First-principles data

formula  space group  method  remark  κ$_e$ (Wiedemann–Franz, 300 K) [W/m·K]  bulk modulus divided by modulus of rigidity  compressional wave velocity [km/s]  sound velocity v$_T$ (shear mode) [km/s]  mean sound speed [km/s]  Debye temperature [K]  minimal lattice thermal conductivity (k$_{min}$) [W/m·K]
Sc$_4$AsS$_3$  I4/mmm  DFT (r2SCAN)  metallic, and in good metals electrons carry most of the heat  27  1.65  6.80  3.94  4.37  493  1.2